First-principles data

According to ωB97M-V without VV10//ωB97X-D3(BJ), gaseous MgCp(OSiMe3) (name: (cyclopentadienyl)(trimethylsiloxo)magnesium) (remark: not checked against measurements) has an orientationally averaged static electronic polarizability of 20.3 Å³.
According to ωB97M-V without VV10//ωB97X-D3(BJ), gaseous BMe2(OPh) (name: dimethyl(phenoxy)borane) (remark: not checked against measurements) has an orientationally averaged static electronic polarizability of 16.6 Å³.
At the ωB97M-V without VV10//ωB97X-D3(BJ) level, gaseous VCl3(NiPr2) (name: trichloro(diisopropylamido)vanadium) (remark: not checked against measurements) shows an orientationally averaged static electronic polarizability of 24.5 Å³.